Simulation summary

removal of CO from gaseous PtBr2(CO)2 to leave PtBr2(CO) / ωB97M-V//ωB97X-D3(BJ) (remark: not checked against measurements) / energy required to break the bond at T = 0 K 1.67 eV
initially bare bixbyite In2O3(111), after adsorbing 10.1 HCl per nm², 1.78 nm² cell / rev-vdW-DF2//r2SCAN+rVV10 (remark: a rebuilt layer, which a real surface needn't reach) / vacuum level shift relative to the unmodified surface, referenced to the electrostatic potential deep in the slab 1.87 eV
Br atom loss from gaseous SiHBrI2 to form SiHI2 / r2SCAN-D4//ωB97X-D3(BJ) (remark: not checked against measurements) / energy required to break the bond at T = 0 K 3.65 eV
clean C54-TiSi2(001), reaction SiMe3(NMe2) → SiMe3* + NMe2* (with further changes of bonds; SiMe3(NMe2) = (dimethylamino)trimethylsilane), 1.57 nm² cell, gas at 10 Pa / transition-state theory on optB88-vdW//r2SCAN+rVV10 (remark: r2SCAN+rVV10 missed its lab check on sticking probabilities; includes a rearrangement of the surface; the slab has a lower form) / log10 of the surface reaction rate constant relative to the adsorbed state, k in s⁻¹, T = 250 °C 1.7
adsorbed CHC layer on Si-terminated h-MoSi2(10-11), 1.07 nm² cell / r2SCAN+rVV10//rev-vdW-DF2 (remark: not checked against measurements) / ΔEf per adsorbate at 0.9 nm^-2 vs. CH4(g) and H2(g), mean 2.52 eV / ΔEf per adsorbate at 1.9 nm^-2 vs. CH4(g) and H2(g), mean 2.65 eV / ΔEf per adsorbate at 2.8 nm^-2 vs. CH4(g) and H2(g), mean 2.82 eV / ΔEf per adsorbate at 4.7 nm^-2 vs. CH4(g) and H2(g), mean 3.03 eV / ΔEf per adsorbate at 6.6 nm^-2 vs. CH4(g) and H2(g), mean 3.25 eV
non-crystalline In–Ga–Zn oxide with [In]:[Ga]:[Zn] = 1:1:4, In atom (bonded to 6 O; 3.53 Å from the defect) at an O vacancy holding two H (charge 0; as two H on metals; the missing O was bonded to 1 In and 3 Zn; nearest metals Zn at 1.9 Å, Zn at 2.1 Å, Zn at 2.3 Å, In at 2.6 Å and Zn at 3.1 Å) / r2SCAN meta-GGA (remark: such values missed their lab check, which had only other elements; a learned potential made the glass) / ¹¹⁵In quadrupolar coupling constant C_Q 95 MHz / EFG asymmetry parameter η 0.45
Si(001)-2x1:Cl, reaction H2(g) + Cl* → H* + HCl(g) (exchange with a surface group; the two bonds swap partners) at a surface Ge atom next to Si, 2.36 nm² cell / transition-state theory on HSE06-D3(BJ)//r2SCAN+rVV10 with a ωB97M-V cluster correction (remark: not checked against measurements; other bonds change too) / log10 of the number of barrier crossings per second per free site from the gas at 1 Torr, 400 °C -9.8 / log10 of the number of barrier crossings per second per free site from the gas at 1 Torr, 600 °C -6.6 / log10 of the number of barrier crossings per second per free site from the gas at 1 Torr, 800 °C -4.6 / log10 of the number of barrier crossings per second per free site from the gas at 1 Torr, 1000 °C -3.2
4H-silicon carbide, interstitial hydrogen atom complexed with an interstitial oxygen atom, 4H polytype, charge +1, on the C site with 4 Si at 1.88 to 1.90 Å, atom: Si with 1 O at 1.75 Å and 3 C at 1.82 to 1.86 Å, 1.7 Å from the defect / r2SCAN meta-GGA / ground-state q_Bader(Si) 2.82 e / shift in the QTAIM atomic charge of Si from its value in the defect-free crystal 0.09 e
non-crystalline In–Ga–Zn oxide with [In]:[Ga]:[Zn] = 5:1:3, O atom (neighbours Zn at 1.92 Å (which has 4 O), Ga at 1.94 Å (5 O), In at 2.19 Å (5 O), In at 2.35 Å (6 O); 3.21 Å from the defect) at an O vacancy (charge +2; the missing O was bonded to 1 Ga and 2 Zn; nearest metals Zn at 2.4 Å, Ga at 2.5 Å, Zn at 2.7 Å, Zn at 3.0 Å and Zn at 3.4 Å), 1 eV broadening, energy scale calibrated to ZnO's measured peak / LAK with a full core hole on r2SCAN geometries (remark: such values missed their lab check; a learned potential made the glass; includes a lasting rearrangement of the glass) / E_onset (O K-edge, σ = 0.25 Mb) 531.88 eV / spectral centroid Ec of the oxygen K-edge absorption in the range 528 to 548 eV 538.51 eV / position of the 1st of 2 absorption peaks at the O K edge 534.2 eV / O K-edge absorption peak energy (2nd of 2 peaks) 538.1 eV
gaseous tetrakis(dimethylamido)titanium (Ti(NMe2)4), N atom (bonded to 2 C and Ti; one of 4 alike), isolated molecule / r2SCAN on r2SCAN+rVV10 geometries / Bader atomic charge q(N) in the electronic ground state -1.27 e / q_Bader(N) with the core hole (hole charge included) -1.19 e
amorphous InGaZnO4, Zn atom (bonded to 4 O; 4.00 Å from the defect) at an O vacancy holding one H (charge -1; as H on metal; the missing O was bonded to 1 In, 1 Ga and 2 Zn; nearest metals Ga at 1.7 Å, Zn at 2.0 Å, Zn at 2.4 Å, In at 3.1 Å and Ga at 3.2 Å) / HSE06 on r2SCAN geometries (remark: such values missed their lab check; a learned potential made the glass; it may ionize in a larger cell; metals trap two of the electrons, and in HSE06 such forms are almost never as stable as charge +1; the sign means little, as η is near 1) / QCC C_Q for Zn-67 19.1 MHz
tetragonal ordered Ge0.25Si0.75 (P-4m2), platinum replacing silicon, an ordered alloy, on the 1c site with 4 Si neighbours at a mean 2.36 Å / r2SCAN meta-GGA / nearest-neighbor Pt-Si distance (charge state +2) 2.35 Å / off-center displacement of Pt (charge state +2) 0.08 Å / nearest-neighbor Pt-Si distance (charge state +1) 2.34 Å / off-center displacement of Pt (charge state +1) 0.05 Å / nearest-neighbor Pt-Si distance (charge state 0) 2.32 Å / off-center displacement of Pt (charge state 0) 0.19 Å
gaseous GeHF3 / PBE0-D3(BJ) / electric dipole moment 2.54 D / HOMO eigenvalue -11.40 eV / computed energy difference between the LUMO and the HOMO 10.54 eV / vibrational zero-point energy 39.8 kJ mol⁻¹ / absolute entropy at 298 K (standard state) 295 J/(mol K) / calculated harmonic wavenumber of the strongest IR absorption band 760 1/cm
diamond cubic Si (Fd-3m), interstitial Ag, charge +1, no free-carrier scattering / r2SCAN + T-matrix and Boltzmann transport (remark: this method missed its lab check on dopants that give free carriers; rough, as it's largely extrapolated to long waves) / κL at room temperature with 1 × 10²¹ defects/cm³ 19.7 W/(m·K)
[Ti(OH)4(H2O)2](aq) + C5H2F6O2 ⇌ [Ti(C5HF6O2)(OH)3(H2O)](aq) + 2 H2O, ligand, in any protonation state: hexafluoroacetylacetonate / LC-ωPBE-D3(BJ)/SMD//B3LYP-D4 with no outer waters (remark: not checked against measurements, and ωB97M-V/SMD's mean absolute error on binding constants is 8.1 log units) / log K at 25 °C 11.6
the reaction CH2C* → CH2* + C* on Mo(111) / harmonic transition-state theory on RPBE//rev-vdW-DF2 / log10 of the rate constant of the forward reaction in s⁻¹ at 200 °C 3.5 / log10 of the rate constant of the forward reaction in s⁻¹ at 300 °C 5.1 / log10 of the rate constant of the forward reaction in s⁻¹ at 400 °C 6.3 / log10 of the reverse rate constant in s⁻¹ at 300 °C, per site at unit coverages 6.7
reaction Ru(C2H5)Cp(CO)2(g) + 2 CH3OH(g) → Ru(s) + 7/2 C2H4(g) + 2 HCHO(g) + 2 CO(g) / RPBE//rev-vdW-DF2 (remark: this method missed its lab check, putting depositions too far uphill) / electronic contribution to the reaction energy 3.98 eV / ΔG_rxn (200 °C, each gas at 1 bar) 0.19 eV / ΔG_rxn (300 °C, each gas at 1 bar) -0.50 eV / ΔG_rxn (400 °C, each gas at 1 bar) -1.17 eV
MgO (Fm-3m), S on O's site, net spin 0 μB at charge +4 and 1 μB at charge +3 / HSE06 hybrid DFT (remark: one charge is never the lowest (negative U); an unsure charge correction; such energies were too low in their lab check) / vertical emission energy for recombination of a conduction band electron with the defect in charge state +4 2.23 eV / vertical photoionization energy for hole emission from charge state +4 4.31 eV
amorphous TiO2 with 4.1 OH per nm², reaction MoCl5 → MoCl4* + Cl* (with one of the surface's O pulled off it and onto the Mo), 1.46 nm² cell / r2SCAN+rVV10 (remark: this method missed its lab check on barriers; a higher saddle may lie on the way; includes a surface proton's move; one patch of a glass that a learned potential made; other bonds change too) / activation barrier from the adsorbed state 0.11 eV
cubic AlAs (aluminum arsenide) (F-43m), pure-edge Lomer dislocation with b = a/2⟨110⟩, Burgers vector 1/2⟨110⟩, line along ⟨110⟩, glide plane (001), core structure: 5/7 ring, dipole array with cores 20 Å apart / r2SCAN meta-GGA (remark: the same calculation in HSE06 missed its lab check; the crystal between the cell's cores is strongly sheared) / highest occupied level relative to the bulk VBM, over both cores (bulk band gap 1.81 eV) 0.64 eV / energy of the lowest empty state with respect to the top of the bulk valence band, taken over both cores, at a bulk energy gap of 1.81 eV 1.54 eV
polar orthorhombic (Pca21) ZrO2 with Sr on 3.12% of the cation sites and compensating vacancies on 1.56% of the O sites, (111) film at 0% biaxial strain, one quasi-random Zr31SrO63 cell, single domain, axis 1 the long one and 3 along the polarization as counted from fluorite / r2SCAN meta-GGA (remark: not checked against measurements) / e33 -1.40 C/m² / e31 -1.74 C/m² / e32 -1.94 C/m² / e15 -0.30 C/m² / e24 0.65 C/m²
gas-phase dissociative electron attachment e⁻ + Hf(OMe)3(SMe) → Hf(OMe)2(SMe)⁻ + OCH3 / PBE0-D3(BJ)//ωB97X-D3(BJ) (remark: not checked against measurements) / thermochemical onset at 0 K 4.62 eV
hydrogenated amorphous silicon nitride (a-SiN:H, 20 at.% H, Si44N62H26 supercell), reaction Si-H + HBr → Si-Br + H2 of one molecule with one Si-H bond, at one 1.48 Å bond picked for a low transition state, with the attacked Si bonded to H at 1.48, N at 1.74, N at 1.75 and N at 1.78 Å, and the leaving H to 1 Si / r2SCAN+rVV10 (remark: this method missed its lab check on reaction energies; the glass is a bond-switching model) / ΔrG at 25 °C and gas partial pressures of 1 bar each, with the by-product released as a gas -0.81 eV / ΔrG at 400 °C and gas partial pressures of 1 bar each, with the by-product released as a gas -0.72 eV / ΔrG at 900 °C and gas partial pressures of 1 bar each, with the by-product released as a gas -0.63 eV
gas-phase dissociation Ir(MeCp)(CO)2⁺ → Ir(CO)2⁺ + MeCp / ωB97M-V//ωB97X-D3(BJ) (remark: not checked against measurements; a ground state's spin is unsure) / ΔE_diss(0 K) 5.31 eV